Simulation summary

compound, symmetry, system, method, remark, result, experiment
β-CuCNS, R3m, -, revTPSS, -, average electron effective mass 0.51 m_0, -
Pd2AlGa, P4/mmm, 1 + 1 superlattice, PBEsol, -, ΔHf -0.75 eV atom⁻¹, -
GaBiAl2O6, R3, 1 + 1 superlattice, HSE06, -, ΔHf -2.24 eV atom⁻¹, -
chalcopyrite ZnSnP2, I-42d, -, MACE-MPA-0 (machine-learned potential), -, ΔHf -0.21 eV atom⁻¹, formation enthalpy -86.6 kJ/mol
orthorhombic CdSiAsP, #24, 1/1 superlattice, LMBJ, -, average electron effective mass 0.32 m_0, -
trigonal TaMoCu3Ni3, #156, 2/2 superlattice, r²SCAN, -, DOS near EF (about ±0.4 eV) 0.943 states/eV per atom, -
trigonal In8BiSb, #164, 1/1 superlattice, r²SCAN, "doubtful: differences from other cells or methods may come from unequal k-meshes, smearings or other settings", V/N 27.5 Å^3/atom, -
monoclinic IrPtSi2, #14, 2/2 superlattice, PBEsol, -, ΔHf -0.79 eV atom⁻¹, -